DFT results

Q: What does harmonic transition-state theory on rev-vdW-DF2 give for the reaction (CH3)2NNH2* → N(CH3)2* + NH2* on Ru(0001) precovered with 1.3 cod per nm² (1.59 nm² cell, cod: 1,5-cyclooctadiene) (remark: this method missed its lab check on clean surfaces' barriers; any barrier to entering the layer is left out; may be too fast, as any rise to the separated fragments isn't counted)?
A: The log10 of the reaction probability per collision from the gas (300 °C, if the layer doesn't block it) is 0.0.

Task: estimate the RPBE//rev-vdW-DF2 result for the dissociation of SiClN(C(CH3)(NCH3))(CH3)* into Me-amd* and SiCl* on Co/Si-terminated CoSi2(110) (Me-amd: N,N'-dimethylacetamidinate) (remark: not checked against measurements).
Answer: reaction energy (each species adsorbed separately) -0.93 eV